DFT results

Ca2Cu2HfS5 [C2/m]
functional: ensemble Monte Carlo (on r2SCAN's valleys corrected by HSE06)
electron mobility along the field by Monte Carlo: 98 cm²/(V s)
mean energy of electrons at 100 kV/cm: 0.066 eV
mean velocity of electrons over their first 50 nm at 100 kV/cm: 0.772 10⁷ cm/s
drift velocity of electrons at 100 kV/cm: 0.81 10⁷ cm/s

Ag$_{2}$GaInO$_{4}$ [P$\bar{3}$m1]
functional: ensemble Monte Carlo (on r2SCAN's valleys corrected by HSE06)
electron mobility along the field by Monte Carlo: 400 cm²/(V s)
mean velocity of electrons over their first 50 nm at 300 kV/cm: 2.93 10⁷ cm/s

CuAu-I Ga$_{0.5}$Al$_{0.5}$As, bands: hse06, direction: fastest, kelvin: 300, field: 100, length: 50, deformation: 0.5
functional: ensemble Monte Carlo (on r2SCAN's valleys corrected by HSE06, with an input set by hand)
remark: with an input chosen by hand
electron mobility along the field by Monte Carlo: 2000 cm²/(V s)